Simulation summary

| Formula | Symmetry | Case | Theory | Remark | Result |
|---|---|---|---|---|---|
| TiMo2RuN4 | P-3m1 | S incorporated on the N sublattice (S_N) (next to 3 Mo and 3 Ru), 1 in 16 | HISS | - | density of states within about 0.4 eV of the Fermi level 0.292 states/eV per atom |
| Ir2AuZn3 | P4/mmm | - | optB88-vdW | - | density of states within about 0.4 eV of the Fermi level 0.343 states/eV per atom |
| FePt2Ga(1 0 0) surface | I4/mmm | 5.8 Å film | hybrid DFT (HSE06) | - | density of states within about 0.2 eV of the Fermi level 0.357 states/eV per atom |
| ordered YTe0.5S0.5(11-20) surface | R3m | 4.0 Å film | DFT (r2SCAN) | - | density of states within about 0.2 eV of the Fermi level 0.820 states/eV per atom |
| In3Al2P4Sb | Cm | neutral In on the Al site (In_Al) (next to 3 P and 1 Sb), 30-atom cell | RS-DDH | - | calculated widest gap near the Fermi level 0.987 eV; calculated gap between filled and empty levels 0.987 eV |
| In2Ga2PSb3(11-20) surface | P3m1 | 6.5 Å film | hybrid DFT (HSE06) | - | calculated band gap 1.17 eV |
| Ag3CuAl3(1 1 0) surface | I4mm | 4.2 Å film | hybrid DFT (HSE06) | - | work function 4.14 eV |
| Y3Zr2N4 | P-3m1 | neutral Zr on the Y site (Zr_Y) (6-fold site), 36-atom cell | DFT-LDA | - | density of states within about 0.4 eV of the Fermi level 0.394 states/eV per atom |
| Ba2Pt2InSnGe4 | P4mm | - | DFT (r2SCAN) | - | calculated band gap 0.00 eV |
| Zr6NbC7 | R-3m | neutral C vacancy (V_C) (site 4 of 4), 42-atom cell, from the pure elements | DFT (r2SCAN) | - | defect formation energy 1.16 eV |
| Ti4W4C5 | R3m | vanadium incorporated on the Ti sublattice (3-fold site), 1 in 8 | hybrid DFT (HSE06) | - | density of states within about 0.4 eV of the Fermi level 0.339 states/eV per atom |
| KNaLi4Ag2I8 | Cm | - | PET-MAD-S 1.6 (machine-learned potential) | - | bulk modulus 14 GPa |
| full-Heusler MgPd2Sb | - | - | DFT (r2SCAN) | - | energy of formation -0.59 eV per atom |
| CaMgGe | Pnma | P incorporated on the Ge sublattice (P_Ge), 1 in 8 | DFT (r2SCAN) | - | substitution energy -0.56 eV |
| VNi3Se4 | P-43m | Mn incorporated on the vanadium sublattice (Mn_V), 1 in 4 | DFT (r2SCAN) | - | lattice constant a 5.409 Å; mean distance from the doped site to its 4 nearest neighbours 2.345 Å |
| Ni2AgSi | - | slab cut parallel to the (110) plane, about 8 Å thick (on the ordered crystal's own axes) | DFT (PBEsol) | - | density of states within about 0.2 eV of the Fermi level 0.498 states/eV per atom |
| Mg2PtSn | P63/mmc | (0001) surface, 12.6 Å film | DFT (PBEsol) | - | work function 2.71 eV |
| Ag4ZnIn2 | C2/m | (100) surface, 11.9 Å film | DFT (r2SCAN) | doubtful | density of states within about 0.2 eV of the Fermi level 0.411 states/eV per atom |
| Y2SnN | P6_3/mmc | - | r2SCAN+SOC | - | density of states within about 0.2 eV of the Fermi level 0.297 states/eV per atom |
| NbIr | P4/mmm | Al substituting for Nb, 6.25% Al | TASK | - | density of states within about 0.4 eV of the Fermi level 0.720 states/eV per atom |
| Rb2Si2Se5(1 0 0) surface | C2/c | 7.9 Å film | DFT (PBEsol) | - | mean distance to the nearest neighbour 2.478 Å; distance between the film's outermost nuclei 5.516 Å; shortest distance between two atoms 2.179 Å |
| SrRh2P2 | P3_221 | Ir incorporated on the Rh sublattice (Ir_Rh) (site 2 of 2), 1 in 12 | hybrid DFT (HSE06) | - | calculated widest gap near the Fermi level 0.467 eV; calculated gap between filled and empty levels 0.467 eV |
| hexagonal Na3P | P63/mmc | (10-10) surface, 4.3 Å film | DFT-LDA | doubtful: it includes the strain energy of another functional's geometry | surface energy 0.51 J/m² |
| Sc2BiSbSe6 | Cm | - | r2SCAN+D3(BJ) | - | density 5.743 g/cm³; mean distance to the nearest neighbour 2.710 Å; lattice constant a 19.22 Å; lattice constant b 3.956 Å; lattice constant c 6.853 Å; β of the conventional cell 96.86 ° |